DFT results

Within MS2, a Sn atom occupying a Ga lattice site (next to 4 P) in As1 Ga3 P2 [P3m1, no. 156] (1 out of 12) (remark: doubtful: it includes the strain energy of another functional's geometry) is found to have a substitution energy of 1.66 eV.
Within SevenNet-l3i5 (machine-learned potential), C substituting for N (site 3 of 3) in Ti3Nb2N5 [C2/m] (1 in 15) is found to have a substitution energy of 1.17 eV.
A Se atom occupying a Te lattice site (3-fold site) in In3 Te4 [R3̄m, no. 166] (1 out of 16) was studied in r²SCAN+D3(BJ), where its substitution energy equals -0.37 eV.
Within GGA-PBEsol, Ga substituting for In in chalcopyrite CuInSe2 [I-42d] (1 in 8) is found to have a substitution energy of -0.12 eV.
A S atom occupying a F lattice site in F1 Li1 [Fm3̄m, no. 225] (1 out of 27) was studied in SevenNet-l3i5 (machine-learned potential), where its substitution energy equals 6.43 eV.
Within optB88-vdW, a La atom occupying a Sr lattice site in Si2 Sr1 [P4₁32, no. 213] (1 out of 16) (remark: doubtful: it includes the strain energy of another functional's geometry) is found to have a substitution energy of 0.20 eV.
Si substituting for As (site 1 of 3) in Ga2PAs [Pm] (1 in 6) was studied in PET-MAD-S 1.6+D3(BJ) (machine-learned potential), where its substitution energy equals 1.33 eV.
Within MACE-MPA-0 (machine-learned potential), a S atom occupying a N lattice site (next to 6 Ti) in In1 N4 Ti3 [Pm3̄m, no. 221] (1 out of 16) is found to have a substitution energy of 0.76 eV.
H substituting for F in VF2 [P42/mnm] (under +0.5% of biaxial strain in the (001) plane, 1 in 16) was studied in PW91 (remark: doubtful: it includes the strain energy of another functional's geometry), where its substitution energy equals 4.22 eV.
Within GGA-PBE, a Sc atom occupying a Nb lattice site (site 4 of 4) in ordered NbSe₁.₇₅Te₀.₂₅ [P3m1, no. 156] (1 out of 12) (remark: doubtful: it includes the strain energy of another functional's geometry) is found to have a substitution energy of -0.74 eV.
Within GGA-PBEsol, a Cr atom occupying a W lattice site (next to 6 Se) in S1 Se1 W1 [P6̄m2, no. 187] (1 out of 12) (remark: doubtful: it includes the strain energy of another functional's geometry) is found to have a substitution energy of 0.27 eV.
A vanadium atom occupying a Cr lattice site in C1 Cr1 [Fm3̄m, no. 225] (1 out of 16) was studied in GGA-PBE, where its substitution energy equals -1.05 eV.
Within GGA-PBEsol, Sn substituting for In in PtIn2 [Fm-3m] (1 in 16) is found to have a substitution energy of -0.11 eV.
A vanadium atom occupying a Nb lattice site in ordered Ta₀.₅Nb₀.₅SeTe [P6̄m2, no. 187] (1 out of 4) was studied in SevenNet-0 (machine-learned potential) (remark: doubtful: it includes the strain energy of another functional's geometry), where its substitution energy equals 0.95 eV.
Within GGA-PBE, a P atom occupying a Si lattice site in ordered Si₀.₂₅Ge₀.₇₅ [P4̄m2, no. 115] (1 out of 8) (remark: doubtful: it includes the strain energy of another functional's geometry) is found to have a substitution energy of 0.46 eV.
A Se atom occupying a Bi lattice site (site 2 of 2) in Bi2 Pt2 Sc1 Y1 [P4̄m2, no. 115] (1 out of 8) was studied in r²SCAN (remark: doubtful), where its substitution energy equals 0.39 eV.